| crystal | symmetry | case | method | remark | effective mass of electrons [mₑ] | measured |
|---|---|---|---|---|---|---|
| cubic potassium tantalate (KTaO₃) | Pm3̄m, cubic | biaxial ε∥ = +2.4%, (111) plane | r2SCAN | doubtful: the result may have an error that comes from the set-up or the analysis | 0.43 | KTaO3 (Pm-3m): electron mass 0.5 m_e (density-of-states, degenerate n-type, Schottky barrier tunnelling) |
| rhombohedral LiNaNb₂O₆ | R3, rhombohedral | +1.6% (112̄0) biaxial strain, out-of-plane dimension fixed | revPBE | - | 1.23 | - |
| cubic HfO₈Zr₃ | P4̄3m, cubic | - | PBE | - | 1.21 | - |
| monoclinic LaO₉Ta₃ | C2/m, monoclinic | uniaxial strain ε = -1.6% along [001] | PBEsol | doubtful | 0.46 | - |
| Ruddlesden-Popper strontium orthotitanate | I4/mmm, tetragonal | external pressure of 8 GPa | WC | doubtful | 0.55 | - |
| hexagonal MoTe₄W | P6̄m2, hexagonal | - | optB88-vdW | doubtful | 0.53 | - |
| Na6Cr2O8BrCl | P4mm | on the lattice of Ag6Cr2O8BrCl | LDA | doubtful | 2.37 | - |
| cubic HfO₆PbSr₂ | Fm3̄m, cubic | - | r2SCAN | doubtful | 0.34 | - |
| KMgSb | P4/nmm | -4.5% biaxial strain in the (001) plane | PW91 | doubtful: the result may have an error that comes from the set-up or the analysis | 0.22 | - |
| CdP₂S₆Zn | - | nanosheet, +2% equibiaxial in-plane strain | GLLB-SC | - | 0.28 | - |
| orthorhombic H₂Mg₂O₅Si | Imm2, orthorhombic | biaxial ε∥ = +1%, (001) plane | PBEsol | - | 0.46 | - |
| Pb3GeTe4 | Cm | at 3 GPa | LDA | - | 0.24 | - |
| orthorhombic O₆PbSrZr₂ | Amm2, orthorhombic | using the BaSrZr₂O₆ cell parameters | vdW-DF2 | - | 1.19 | - |
| ScGe2SbTe5 | P3m1 | - | LDA | doubtful: the gap is so narrow that the bands may be inverted | 0.43 | - |
| hexagonal GaInSe₂ | P6₃mc, hexagonal | - | LDA | doubtful: the gap is so narrow that the bands may be inverted | 0.06 | - |
| trigonal AlGa₂Sb₃ | P3m1, trigonal | - | PBEsol+D3 | - | 0.03 | - |